DFT results

- Mg4PtCu (I422), Pt_Cu^{0}, 48-atom cell, μ_i = μ_i(pure element): PET-OMAD-S (machine-learned potential) formation enthalpy -1.47 eV
- Sr5Au2Ga (Fmmm), Hg_Ga, sublattice concentration 1/4: HISS average DOS within approximately ±0.4 eV of the Fermi level 0.588 states/eV per atom
- Mn4Ir2Rh4Pt2AlGa3 (Fmm2): HSE06 (remark: doubtful: it includes the strain energy of another functional's geometry) E_mix (ref. Mn2IrRh2PtAl2 and Mn2IrRh2PtGa2, both P-4m2) -0.578 meV per atom
- WVO4 (Pmn21), (100) surface, 7.0 Å film: r²SCAN+rVV10 average DOS within approximately ±0.2 eV of the Fermi level 0.248 states/eV per atom, spin polarisation near the Fermi level 91.96 %, largest local spin magnetic moment μ_spin 1.707 Bohr magnetons
- Au13Cu3 (Amm2), neutral Cu vacancy (next to 10 Au and 2 Cu), 32-atom cell, Cu-rich: MACE-MPA-0 (machine-learned potential) formation enthalpy 0.50 eV
- Fe4ZnGa (C2/m), (1 0 0)-oriented surface, 10.5-Å-thick slab: HSE06 calculated band gap E_g 0.00 eV
- P2S3 (Pnma): r²SCAN+D3(BJ) cell volume per atom 20.3 Å3/atom
- LaCoGeN (P4/nmm), (100) surface, 5.7 Å film: r2SCAN magnetic moment 0.37 μB/atom
- MgYAlGe2 (P3m1): r²SCAN+SOC (remark: doubtful: it includes the strain energy of another functional's geometry) formation energy from the elements -0.59 eV atom⁻¹
- Y3PSb2 (I4/mmm), (1 0 0)-oriented surface, 6.3-Å-thick slab: PBEsol specific surface energy 1.28 J/m²
- Mo3Ru2Ni (P-6m2), neutral Ru vacancy, 54-atom cell, from the pure elements: HSE06 (remark: doubtful: it includes the strain energy of another functional's geometry) formation enthalpy 3.20 eV
- Hf2TaMoSi2 (Pmc21), vanadium replacing tantalum, sublattice concentration 1/4: PET-MAD-S 1.6 (machine-learned potential) substitution energy E_sub -0.03 eV
- NbO (Pm-3m): HSE06 calculated band gap E_g 0.00 eV [experiment: band gap 0 eV (NaCl type, a metal, no gap)]
- Cd3ZnS3Te (P1): evGW0@r²SCAN calculated largest eigenvalue gap in the neighborhood of the Fermi level 1.510 eV, calculated HOMO-LUMO gap 1.510 eV
- RuNiCu2 (R3m), (11-20)-oriented surface, 6.4-Å-thick slab: SevenNet-0 (machine-learned potential) specific surface energy 1.85 J/m²
- Y5Ni2As (Fmmm), neutral Y interstitial, 32-atom cell, from the pure elements: r²SCAN+rVV10 (remark: doubtful: it includes the strain energy of another functional's geometry) formation enthalpy 3.26 eV
- MgPSe3 (R-3), freestanding sheet, 2 monolayers: HSEsol EA 3.61 eV
- Fe5Pt3 (Cmmm), neutral Fe-on-Pt antisite (next to 8 Fe and 4 Pt), 32-atom cell: OFR2 average DOS within approximately ±0.4 eV of the Fermi level 0.840 states/eV per atom, spin polarisation near the Fermi level -57.24 %, total magnetization of the cell 64.63 Bohr magnetons, largest local spin magnetic moment μ_spin 2.945 Bohr magnetons
- TaV3Ga2C2 (P3m1): PBEsol single-crystal elastic constant C33 314.6 GPa, single-crystal elastic constant C44 150.9 GPa, Poisson's ratio (Voigt–Reuss–Hill average) 0.226
- Zn4Te3Se (I4mm): r²SCAN+rVV10+SOC formation energy from the elements -0.44 eV atom⁻¹
- ZrTiPd2Cu2Al2 (P-4m2), neutral Ti-on-Zr antisite, 32-atom cell, from the pure elements: PET-OMAD-S (machine-learned potential) formation enthalpy 0.28 eV
- RhAgTe4 (P2/m): HSE06 calculated band gap E_g 0.00 eV
- Zn4Ga5Al2 (C2/m), (0 0 1)-oriented surface, 12.1-Å-thick slab: N12 average DOS within approximately ±0.2 eV of the Fermi level 0.377 states/eV per atom
- antifluorite Rb2O, (1 1 0)-oriented surface, 14.2-Å-thick slab: HISS ionization potential (IP) 3.05 eV